Calculated properties

1. SnGe2SiO8 (#10): DFT-HSE06 volume 9.5 Å^3/atom
2. chalcopyrite CuGaTe2, -3% uniaxial strain along [110]: DFT-HSE06 volume 27.2 Å^3/atom